DFT results

* Hf₃SSe₇Zr [Cm], 2D slab, 1 layer: PBE+D3(BJ) formation enthalpy -1.27 eV per atom
* CaO₂TeTi [P3m1]: DFT-PBEsol (remark: doubtful: it includes the strain energy of another functional's geometry) formation enthalpy -2.35 eV per atom
* CoRh [P-6m2]: DFT-PBEsol formation enthalpy 0.06 eV per atom
* MoW [Cmme]: DFT-r2SCAN (remark: doubtful: it includes the strain energy of another functional's geometry) formation enthalpy 0.01 eV per atom